Simulation summary

rhombohedral MgTi3Ru4 in R-3m, +2% biaxial strain in the (0001) plane
functional: r2SCAN+SOC
V/N: 14.7 Å³/atom

tetragonal Zr3NbFe2 in P4/mmm, on the lattice of Ti3NbFe2
functional: PBEsol
DOS within ~0.2 eV of EF: 0.684 states/eV per atom
Voigt–Reuss–Hill shear modulus: 66.94 GPa
isotropic Young's modulus in the Voigt–Reuss–Hill (VRH) scheme: 186.7 GPa
C11: 437.8 GPa
C12: 229.2 GPa
C13: 257.0 GPa

hexagonal Ti2PtCuAl2 in P-6m2, -0.8% uniaxial strain along [1-100]
functional: r2SCAN
average strain perpendicular to the loading direction: 0.277 %

trigonal NiAg2CuIn2 in P3m1, -4.5% biaxial strain in the (0001) plane, other dimensions held
functional: LDA
DOS within ~0.2 eV of EF: 0.286 states/eV per atom

K2NaSmCl6 in Fm-3m
functional: SCAN+rVV10
E_f: -2.24 eV/atom

monoclinic Na5AgAs2S8 in Pm, +1.5% uniaxial strain along [010], other dimensions held
functional: HSE06
theoretical Eg: 2.83 eV

Ti2Co3Ag2 in R3m
functional: SevenNet-l3i5 (machine-learned potential)
E_f: 0.12 eV/atom

trigonal ordered Ta0.5Nb0.5C in P-3m1, at 8 GPa
functional: r2SCAN
volumetric change: -2.906 %

tetragonal Sr3TiFe2O9 in P4/mmm, -1.6% uniaxial strain along [110]
functional: HSE06
theoretical Eg: 0.00 eV

orthorhombic ordered Mg0.5Zn0.5LaGe in Immm, on the lattice of MgZnLa2Sn2
functional: r2SCAN
bulk modulus K: 34 GPa

NbSSe in R3m
functional: SCAN+rVV10
DOS within ~0.2 eV of EF: 0.922 states/eV per atom

orthorhombic PbH3Br in Cmc2_1
functional: r2SCAN
harmonic average of the effective mass of holes over crystal directions: 1.299 m0

rhombohedral CdS in R3m, at 1.5 GPa
functional: PBEsol
harmonic average of the effective mass of holes over crystal directions: 0.323 m0
experiment: CdS (wurtzite, P63mc) at ambient pressure: hole mass = 0.8 m_e

orthorhombic TaMnIr2 in Pmmm, at 6 GPa
functional: r2SCAN
remark: not the ground state
total magnetic moment per atom: 0.10 μB/atom

tetragonal SrSnO3, -3% biaxial strain in the (001) plane
functional: SevenNet-0 (machine-learned potential)
strain-induced change in total energy: 19.71 meV atom⁻¹
average in-plane normal stress (+ tensile, − compressive): -7.952 GPa

tetragonal TaTiAlMo5 in I4mm
functional: r2SCAN
V/N: 15.8 Å³/atom

trigonal NiAu2CuIn2 in P3m1
functional: PBEsol+DMFT
largest long-lived d-shell local moment in the paramagnetic state: 0.068 μB
maximum equal-time d-shell moment: 0.939 μB
quasiparticle mass enhancement: 1.184

orthorhombic ordered LaScHf0.5Zr0.5Pt2 in C222, +4.5% shear strain between [100] and [001]
functional: HSE06
DOS within ~0.2 eV of EF: 0.690 states/eV per atom
strain-induced change in total energy: 7.884 meV atom⁻¹
shear stress: 2.384 GPa

cubic PuPt3 in Pm-3m
functional: PBEsol
cell length a: 4.078 angstrom
density ρ: 20.31 g/cm³
avg. NN distance rNN: 2.883 angstrom
experiment: a = 4.103 Å (AuCu3 type)

orthorhombic B5Al3PSb7 in Pmm2, -0.8% uniaxial strain along [100]
functional: HSE06
remark: doubtful
theoretical minimum direct energy gap: 0.211 eV

Ca2TaO3 in Immm, at 8 GPa
functional: PBEsol
theoretical Eg: 0.00 eV

triclinic HfTi2Si3 in P-1
functional: r2SCAN
density ρ: 6.390 g/cm³
avg. NN distance rNN: 2.485 angstrom
cell length a: 5.115 angstrom
lattice parameter b: 6.247 angstrom
cell length c: 6.260 angstrom

cubic Ca8Pt in Fm-3m, on the lattice of Ca8Co
functional: SG4
remark: doubtful
DOS within ~0.2 eV of EF: 0.933 states/eV per atom

Zr4NiPd3Sb4 in Fmm2
functional: r2SCAN+rVV10
V/N: 22.3 Å³/atom

Co3Pt4Cu in P4/mmm
functional: r2SCAN
C13: 171.3 GPa
C33: 300.2 GPa
C44: 110.2 GPa
largest local magnetic moment (spin contribution): 2.194 μB
Poisson's ratio (Voigt–Reuss–Hill average): 0.325
aggregate compressional wave velocity VP: 4.676 km/s

cubic MoTlBr6 in Fm-3m
functional: LDA
DOS within ~0.2 eV of EF: 0.948 states/eV per atom
spin polarisation of the electronic states near the Fermi level: 94.85 %
largest local magnetic moment (spin contribution): 0.759 μB

monoclinic PbGe3SSe3 in Cm
functional: HISS
V/N: 24.7 Å³/atom

TlYbF3 in Pm-3m
functional: WC
R(589 nm): 8.500 %
n(589 nm): 1.127
extinction coefficient κ (λ = 589 nm): 0.635
n(193 nm): 1.976
extinction coefficient κ (λ = 193 nm): 0.686

Co2PdSe4 in P-1, P-1 order
functional: HSEsol
DOS within ~0.4 eV of EF: 0.334 states/eV per atom

CaCoNi2Ga4 in R-3m
functional: PBEsol
V/N: 15.3 Å³/atom

CO2 phase III, at 2 GPa
functional: HSE06+D3
lowest optical-branch frequency at the BZ center (negative for an imaginary mode): 77.44 cm^-1

Fe12NiPd3 in Pm-3m, on the lattice of Fe12Co3Ni
functional: AM05
total magnetic moment per atom: 2.10 μB/atom